Computed values

amorphous InGaZnO4 with a low mass density of 4.75 g cm⁻³, Ga atom (bonded to 4 O; 2.41 Å from the defect) at interstitial H (charge -1; as a hydroxyl; nearest metals Ga at 2.4 Å, Zn at 2.5 Å, In at 2.5 Å, Zn at 3.0 Å and In at 3.0 Å); r²SCAN (remark: not checked against measurements; a learned potential made the glass; it may ionize in a larger cell; metals trap two of the electrons, and in HSE06 such forms are almost never as stable as charge +1; without the cell's charged background, about 0.2 eV higher per unit of positive charge; with the core hole its sign may differ); initial-state contribution to the Ga 1s binding energy shift from the average over Ga atoms in the defect-free film: 0.32 eV; defect-induced initial-state shift in the Ga 1s binding energy of the same atom: 0.04 eV